compound	case	method	remark	result
hydroxylated α-Al2O3(0001) termination with 15.3 μ-OH/nm²	C atom (in C6H17HfN2O; bonded to 3 H and N; one of 2 alike) of the adsorbed product of the step O-Hf(NEtMe)3* + H2O → O-Hf(NEtMe)2(OH)* + HNEtMe (earlier: Hf(NEtMe)4 binds at O-H and loses NEtMe as HNEtMe), adsorbed at an areal density of 0.73/nm²	r2SCAN ΔSCF on r2SCAN+rVV10 geometries	not checked against measurements; the product may have lower forms	core-level C 1s binding-energy shift (relative to C bonded to 3 H and N in gaseous Hf(NEtMe)4) -1.25 eV; initial-state part of the C 1s shift (relative to C bonded to 3 H and N in gaseous Hf(NEtMe)4) -0.57 eV; final-state (screening) part of the C 1s shift (relative to C bonded to 3 H and N in gaseous Hf(NEtMe)4) -0.68 eV
hydroxylated monoclinic HfO2(-111), with 2.3 terminal OH and 2.3 bridging OH per nm²	C atom (bonded to 2 H and 2 C; one of 2 alike) of intact adsorbed BuNH2, coverage 0.76 per nm²	PBEsol ΔSCF on r2SCAN+rVV10 geometries	not checked against measurements	core-level C 1s binding-energy shift (relative to C bonded to 2 H and 2 C in gaseous BuNH2, 1.52 and 1.52 Å from its heavy neighbours) -0.44 eV
half-monolayer (2×1) phase of O in triply coordinated sites on Mo(110)	C atom (bonded to 3 H and C; one of 2 alike) of intact adsorbed ZnEt2, adsorbed at an areal density of 0.89/nm²	RPBE ΔSCF on r2SCAN+rVV10 geometries	not checked against measurements; at best metastable, as a reacted form is lower	core-level C 1s binding-energy shift (relative to C bonded to 3 H and C in gaseous ZnEt2, after adding the adsorbate-free surface's work function) -1.53 eV
OH-terminated amorphous SiO2 (4.1 OH nm⁻²)	C atom (in C4H10Al; bonded to 2 H, C and Al; one of 2 alike) of reacted AlEt3 (split into C4H10Al (on O) and C2H5 (on Si)), adsorbed at an areal density of 0.69/nm²	r2SCAN ΔSCF on r2SCAN+rVV10 geometries	not checked against measurements; one small patch, and a learned potential made the glass; the surface is metastable, as it has a lower form; other products may be lower	core-level C 1s binding-energy shift (relative to C bonded to 2 H, C and Al in gaseous AlEt3) -0.10 eV; initial-state part of the C 1s shift (relative to C bonded to 2 H, C and Al in gaseous AlEt3) 0.50 eV; final-state (screening) part of the C 1s shift (relative to C bonded to 2 H, C and Al in gaseous AlEt3) -0.60 eV